Calculated properties

a free-standing (010) film of 6 cation layers cut from polar orthorhombic (Pca21) Hf0.5Zr0.5O2, polar axis c, Hf and Zr in alternate planes, with 4 H2O taken up on each face per 27 Å² cell / r²SCAN+rVV10 (remark: not checked against measurements) / surface excess stress parallel to the cell edge of length 5.06 Å (positive values indicate tension): -2.41 N/m / surface stress perpendicular to the 5.06 Å cell edge (tensile positive): -1.82 N/m / magnitude of the surface shear stress along the 5.06 Å cell edge: 0.12 N/m
free-standing (100) slab of polar orthorhombic (Pca21) ZrO₂ with 5 cation layers, c as the polar axis, unpassivated / r²SCAN+rVV10 (remark: not checked against measurements; it may have no barrier to the lower form; only metastable) / surface excess stress parallel to the cell edge of length 5.06 Å (positive values indicate tension): 0.74 N/m / surface stress perpendicular to the 5.06 Å cell edge (tensile positive): 0.88 N/m / magnitude of the surface shear stress along the 5.06 Å cell edge: 0.03 N/m